Simulation summary

Q: What does PBEsol on rescaled r2SCAN geometries give for C_i migration in hexagonal TiB2 (space group P6/mmm, no. 191) (remark: not checked against measurements; one hop wasn't confirmed by a DFT saddle, so a barrier may be higher; reaching this path from the most stable site may cost more)?
A: The migration energy for three-dimensional diffusion excluding zero-point energy is 0.85 eV and the 3D diffusion barrier with r2SCAN zero-point correction is 0.84 eV.

Q: What does r2SCAN+rVV10 give for a parallel MoSi2N4 bilayer sliding from AbBcBbA BcCaCcB to AbBcBbA CaAbAaC stacking (-2% in-plane biaxial strain, sites labeled bottom to top, uppercase for anions and lowercase for cations) (remark: not checked against measurements)?
A: The a (fixed at the monolayer value for the given strain) is 2.833 Å, the change in electrostatic potential difference across the slab (vacuum above minus vacuum below) is -206.0 mV, the 2D switchable OOP polarization (half the absolute change in dipole moment per area) is 0.912 pC/m, the Eb is 26.71 meV/Å², the potential energy barrier for sliding one layer over the other is 10.73 meV per unit cell and the interlayer sliding barrier per unit area is 1.544 meV/Å².

Task: estimate the ωB97M-V/SMD//B3LYP-D4 result for the aqueous oxidation of the Ge-Si bond of Ge(OH)2-Si on an edge of a ten-atom cage cut from silicon and capped with H, as on a (100) face, with Si elsewhere (a cluster model of SiGe) by H2O2 (stepwise oxidation mechanism, 3 additional explicit waters, etchant concentration 1 mol/L) (remark: this method missed its lab check; in ωB97M-V/SMD it lies below a neighboring minimum, so is no barrier from that side).
Answer: ΔG_TS2 (Ge-Si breaking + H transfer, T = 25 °C, relative to the free reactants) 50.4 kJ mol⁻¹

Task: estimate the HSE06 on r2SCAN+rVV10 geometries result for orthorhombic antipolar HfO2 (space group No. 61, Pbca) containing lanthanum on 3.12% and vanadium on 3.12% of its cation sites (no applied stress, one SQS realization with cell contents Hf30LaVO64) (remark: not checked against measurements).
Answer: total energy difference with respect to the polar Pca2_1 polymorph -2.0 meV per formula unit

Q: What does ωB97X-D3(BJ) give for the Ir(OH)2F4···H2O precursor complex on the gas-phase protolysis pathway to Ir(OH)3F3 + HF (quartet state)?
A: The entropy difference ΔS vs. free reactants (298 K, 1 bar) is -135.3 J/(mol K), the d(H–O) of the additional bond between the reactants is 1.54 Å, the bond order (Mayer) of the additional H···O bonding interaction between the reactants is 0.21, the Hirshfeld fragment charge (first reactant) is -0.16 e and the spin density summed over the first reactant's atoms is 2.99.

Task: estimate the PBE0-D3(BJ)/SMD//B3LYP-D4 result for the aqueous oxidation of the Si-Ge bond of Si(GeH3)(OH)2-GeH3 (a cluster model of SiGe) by HO2⁻ (4 further explicit waters, etchant at 1 mol/L, multistep oxidation) (remark: this method missed its lab check).
Answer: free energy of the pre-reaction complex with respect to the isolated reactants at 25 °C -20.2 kJ mol⁻¹, Gibbs energy of activation Δ‡G for TS1 measured from the isolated reactants (formation of the Si-O bond, 25 °C) 25.1 kJ mol⁻¹, ΔG(separated reactants → intermediate adduct) at 25 °C -3.6 kJ mol⁻¹, free energy of the second transition state (formation of the Ge-O bond, cleavage of the Si-Ge and O-O bonds and hydrogen transfer) with respect to the isolated reactants at 25 °C 10.4 kJ mol⁻¹ and product-complex free energy at 25 °C, referenced to the free reactants -468.4 kJ mol⁻¹

Q: What does r²SCAN give for monoclinic β-Ga2O3 (C2/m) with 5.56% of the O atoms replaced by Se (3.2×10²¹ cm⁻³) (periodic array of neutral dopants, site beside 3 Ga (1 of them tetrahedral), at the undoped r2SCAN lattice) (remark: not checked against measurements)?
A: The mean Δa/a0 (free cell) is 1.674 %, the lattice strain along a if the cell were freed is 0.905 %, the linear strain along b after variable-cell relaxation is 1.579 %, the lattice strain normal to a and b if the cell were freed is 2.539 %, the linear lattice strain per unit dopant concentration is 5.28 Å3 and the computed bandgap shift caused solely by the dopants' lattice strain is -0.405 eV.

Task: estimate the HISS result for an N dangling bond (backed by three Ga) near the interface of Al2O3 on GaN(0001) (1.0 Å into the GaN from interface 2, the N face, (000-1), of GaN against Al2O3, total charge 0, reaction: N-H + H′2 → N-H′ + HH′) (remark: one path at one site in one model; not checked against measurements).
Answer: Ea,fwd 3.42 eV, backward barrier 3.43 eV and ΔE = E_final − E_initial 0.00 eV

Task: estimate the r²SCAN result for a Ga atom (with a share of the trapped electrons; neighbours O at 1.84, 1.89 and 1.91 Å; nearest metal In at 2.85 Å; 1.7 Å from the defect) at an O vacancy (charge 0; the missing O was bonded to 1 In, 1 Ga and 1 Zn; nearest metals Ga at 1.7 Å, In at 1.8 Å, Zn at 1.9 Å, Ga at 3.7 Å and In at 4.0 Å) in amorphous In-Ga-Zn-O (In:Ga:Zn = 1:2:1) (remark: not checked against measurements; a learned potential made the glass; with the core hole its sign may differ).
Answer: initial-state Ga 1s binding energy relative to the average for gallium in the defect-free film 0.50 eV and Ga 1s BE shift (initial state only, same atom, defective minus pristine) 0.62 eV

Task: estimate the r2SCAN+rVV10 result for a perovskite CaTiO3 supercell of 8 formula units with 1 Ti replaced by In and another 1 by Nb (most favorable arrangement found, cell and ions relaxed, space group P1, referred to pseudo-cubic axes a ≤ b ≤ c) (remark: this method missed its lab check; the cell is polar, so this may be a frozen ferroelectric's response).
Answer: soft-mode frequency along the a axis 69 cm⁻¹, polar soft-mode frequency ωSM along b 73 cm⁻¹, soft TO mode frequency for E ∥ c 69 cm⁻¹, soft-mode share of the a-axis lattice permittivity 0.36, b-axis soft-mode contribution normalized to the b-axis ionic dielectric constant 0.45 and Δε_soft/ε_ion along c 0.11

Task: estimate the LAK on r2SCAN geometries result for Se-substituted BP (F-43m, 1.56% Se occupancy on the P site, 6.7×10²⁰ cm⁻³) (neutral dopants in a periodic supercell, undoped r2SCAN lattice parameters, without SOC) (remark: not checked against measurements).
Answer: computed energy gap of the pure host crystal 1.768 eV

Q: What does LAK on r2SCAN geometries give for a Ga atom (bonded to 4 O; 3.62 Å from the defect) at an O vacancy with one H 4.0 Å away (charge -1; as H on metal; the missing O was bonded to 2 In and 1 Ga; the metals nearest to the vacant site are Zn at 1.7 Å, In at 2.0 Å, In at 2.5 Å, Zn at 3.0 Å and Ga at 3.5 Å) in amorphous InGaZnO4 (cooled at 270 K/ps) (remark: such values missed their lab check; a learned potential made the glass; it may ionize in a larger cell; metals trap two of the electrons, and in HSE06 such forms are almost never as stable as charge +1; the sign means little, as η is near 1)?
A: The ⁷¹Ga quadrupolar coupling constant C_Q is -17.4 MHz.

Q: What does rev-vdW-DF2 with HSE06 band edges give for interstitial Pd in triclinic Ge4Se3S (space group P-1, no. 2) (ordered alloy, chemical potentials referenced to the elemental phases) (remark: a lower state may be missing; not checked against measurements)?
A: The defect formation energy at mid-gap is 0.28 eV and the preferred defect charge q with the electron chemical potential at mid-gap is 0.00 e.

Q: What does HSE06 on r2SCAN geometries give for an O atom (bonded to 4 Zn; 3.17 Å from the defect) at interstitial H (charge -1; as a hydroxyl; nearest metals Zn at 2.2 Å, Zn at 2.4 Å, Ga at 2.4 Å, Zn at 2.7 Å and Zn at 2.8 Å) in amorphous In-Ga-Zn-O (In:Ga:Zn = 1:3:6) (remark: such values missed their lab check; a learned potential made the glass; metals trap two of the electrons, and in HSE06 such forms are almost never as stable as charge +1; includes a lasting rearrangement of the glass)?
A: The electric quadrupole coupling constant C_Q of the O-17 nucleus is -1.92 MHz.

Q: What does r2SCAN + T-matrix and Boltzmann transport give for Zn-site vanadium in wurtzite ZnO (q = +1, S = 2/2, without phonon–carrier scattering, n_def = 1×10²⁰ cm⁻³) (remark: this method missed its lab check on dopants that give free carriers; the defect's scattering is probably a little low; leaves out scattering by the defect's spin or reorientation; the longest shear waves are probably too slow)?
A: The ⟨τph-def⁻¹⟩ at 0.5 THz is 0.016 ns⁻¹ and the ⟨τph-def⁻¹⟩ at 1 THz is 0.16 ns⁻¹.

Q: What does RPBE on r2SCAN geometries give for Pt-site Na in cubic PtAl2 (space group Fm-3m, no. 225) (remark: not checked against measurements)?
A: The solution energy of Na relative to bulk Na and bulk Pt is 4.45 eV.

Q: What does optB88-vdW//rev-vdW-DF2 give for the elementary step MoOF4* → MoF4* + O* on CH3-covered Mo(110) with 7.1 preadsorbed CH3 per nm² (surface cell area 1.12 nm²) (remark: the same calculation in rev-vdW-DF2 missed its lab check on clean surfaces' barriers; the layer rearranges into a higher form than its reference, and a lower one may exist)?
A: The intrinsic activation energy of the surface step, from the adsorbed reactant is 0.33 eV and the transition-state energy relative to that on the clean surface, both referenced to the gas phase is 2.02 eV.

Task: estimate the GGA-PBEsol result for Cl segregated to the coincidence interface between W(001) and TiN(001) (1 solute per 0.80 nm², 8:9 surface unit cell match, twist angle 45°, TiN strain -0.2% and -0.2%) (remark: the same calculation in r2SCAN missed its lab check; an idealized interface, with no sites tried inside the TiN; a lower, rearranged form isn't counted).
Answer: ΔW_sep per solute atom (Rice-Wang), solute on the TiN fracture surface, negative for embrittlement -2.37 eV

Task: estimate the rev-vdW-DF2//r2SCAN+rVV10 result for HBr on GaN(10-10) (F on every top Ga, H on every top N, one each) (not dissociated, surface concentration 1.01E14 cm-2) (remark: not checked against measurements).
Answer: energy of adsorption, negative when adsorption is favorable -0.40 eV

Q: What does r2SCAN+rVV10 give for isolated Cd atom on defective free-standing ML 1H-MoTe2 (one V_Te, upper Te sublayer) (adsorbed state reached from the upper face, periodic substrate layer of 62 atoms)?
A: The E_HOMO vs. vacuum level on the side with the atom is -4.85 eV and the bottom empty electronic level, measured from the vacuum level on the side where the atom sits is -4.02 eV.

Task: estimate the transition-state theory with Eckart tunneling on ωB97M-V//ωB97X-D3(BJ) result for HfFI3 + HF → HfF2I2 + HI (gas-phase protonolysis) (remark: this method missed its lab check on rates).
Answer: common logarithm of the high-pressure limiting rate coefficient in cm³ molecule⁻¹ s⁻¹ at 100 °C -12.8, common logarithm of the high-pressure limiting rate coefficient in cm³ molecule⁻¹ s⁻¹ at 200 °C -12.8, common logarithm of the high-pressure limiting rate coefficient in cm³ molecule⁻¹ s⁻¹ at 300 °C -12.7 and common logarithm of the high-pressure limiting rate coefficient in cm³ molecule⁻¹ s⁻¹ at 400 °C -12.6

Task: estimate the HSE06 on r2SCAN+rVV10 geometries result for polar orthorhombic (Pca21) HfO2 with Mg on 6.25% of the cation sites and W on 6.25% of the cation sites (stress-free, one quasi-random Hf28Mg2W2O64 cell, uniform polarization reversal with the polar and spacer layers swapping roles).
Answer: computed VBM–CBM gap (at the transition state) 4.27 eV

Task: estimate the transition-state theory on PBEsol with r2SCAN+rVV10's prefactor result for a single Sb adatom at an A step (with a square microfacet) of Ag(111) (remark: the same calculation in r2SCAN+rVV10 missed its lab check on barriers).
Answer: terrace hopping rate per path at 25 °C 7.7e+10 s⁻¹

Task: estimate the r2SCAN with semicore states result for a Zn atom (bonded to 4 O at 1.84 to 2.05 Å) in amorphous In-Ga-Zn oxide (In:Ga:Zn = 5:1:3) (defect-free, quenched sample 6) (remark: such values missed their lab check; a learned potential made the glass).
Answer: ⁶⁷Zn NMR quadrupolar coupling parameter C_Q -26.8 MHz

Q: What does HSE06-D3(BJ)//r2SCAN+rVV10 give for the reaction H2(g) + Cl* → H* + HCl(g) (exchange with a surface group; the molecule's H atom bonds to the surface group's Cl atom, and the rest of the molecule stays on the surface) at a surface In atom on InP (110) surface, otherwise clean (H bonded to a neighbouring P, A = 1.47 nm² per cell) (remark: not checked against measurements; that state lies past the path's highest saddle)?
A: The adsorption energy before reaction (negative if bound) is -0.16 eV.

Task: estimate the rev-vdW-DF2 result for the reaction chd* → cyclo[CH2CHCHCHCHCH]* + H* on Ru(0001) precovered with 3.1 Me-amd per nm² (1.59 nm² cell, Me-amd: N,N'-dimethylacetamidinate, chd: 1,3-cyclohexadiene) (remark: this method missed its lab check on clean surfaces' barriers).
Answer: intrinsic activation energy of the surface step, from the adsorbed reactant 0.62 eV

Task: estimate the DD-r2SCAN result for the B-Be pair (B_C–Be_Si) in 4H-SiC (minimum-energy configuration at every charge state) (remark: the pair may not be bound; not checked against measurements).
Answer: relaxation volume in charge state -3 with the Fermi level at the valence band maximum 5.1 Å3, relaxation volume for q = -3, EF at the CBM 3.7 Å3, linear strain dependence of the formation energy under in-plane biaxial tension on (001), defect charge -3, Fermi level pinned at the valence band edge -42 meV/%, minimum ∂E_form/∂ε over orientations, uniaxial tension along [100] with lateral relaxation, charge state -3, Fermi level at Ev -19 meV/% and upper limit over orientations of the formation energy vs. tensile strain slope, uniaxial stress along [100], charge -3, Fermi energy at the valence band edge -16 meV/%

Q: What does GGA-PBEsol give for interstitial F in zircon (ZrSiO4) (at the energy minimum of the migration path) (remark: a rival form or path lies close; not checked against measurements)?
A: The relaxation volume in charge state +1 with the Fermi level at the valence band maximum is 7.6 Å3 and the relaxation volume for q = +1, EF at the CBM is 11.8 Å3.

Q: What does ωB97M-V/C-PCM//B3LYP-D4 give for the aqueous cleavage of the Si-O bond of Si(OSiH3)F2-OSiH3 (a cluster model of SiO2) by HF with acetic acid (3 further explicit waters, etchant at 1 mol/L, its parts already together, associative path) (remark: this method missed its lab check)?
A: The product-complex free energy at 25 °C, referenced to the free reactants is 31.7 kJ mol⁻¹.

Q: What does r2SCAN+rVV10 give for SiHCl3 on the bare palladium (111) surface (not dissociated, surface concentration 0.95E14 cm-2) (remark: at best metastable, as a reacted form is lower in r2SCAN+rVV10)?
A: The net charge of the adsorbed species by Bader partitioning is 0.03 e and the adsorption-induced work function change is -0.89 eV.

Task: estimate the PBEsol on HSE06 geometries result for the Mo-F pair (Mo_In–F_i) in cubic In2O3 (charge 0, spin 1, on the In site with 6 O at a mean 2.19 Å, about C1 symmetry, nucleus: In with 6 O at 2.13 to 2.25 Å, 3.34 Å from the atom with the most spin).
Answer: NQCC of ¹¹⁵In 150 MHz and local spin population from Voronoi analysis 0.008 electrons

Q: What does HSE06 (partly with r2SCAN force constants) + T-matrix and Boltzmann transport give for Ge-site W in zinc blende GeSi (ordered model, q = -2, n_def = 1×10²⁰ cm⁻³, without phonon-carrier scattering) (remark: the same calculation in r2SCAN missed its lab check on dopants that give free carriers; from a small supercell, whose images affect the defect strongly; the real, disordered material conducts heat much less well)?
A: The average mass-only phonon-defect scattering rate at 0.5 THz is 0.023 ns⁻¹, the average mass-only phonon-defect scattering rate at 1 THz is 0.49 ns⁻¹, the average mass-only phonon-defect scattering rate at 1.5 THz is 4.3 ns⁻¹, the average mass-only phonon-defect scattering rate at 2 THz is 50 ns⁻¹, the average mass-only phonon-defect scattering rate at 3 THz is 57 ns⁻¹ and the average mass-only phonon-defect scattering rate at 4 THz is 36 ns⁻¹.